Calculated properties

compound, space group, theory, α_sol (flat surface) [%], −Re(ε)/Im(ε) at a wavelength of 633 nm, power reflection coefficient at 633 nm [%], visible light transmittance of a film 10 nm thick [%], reflectance difference between polarizations at 633 nm [points], avg. imaginary dielectric constant from band-to-band transitions (800–2500 nm)
Mg₂RuZn, #225, r2SCAN, 36, 0.39, 56, 33, 0, 34.4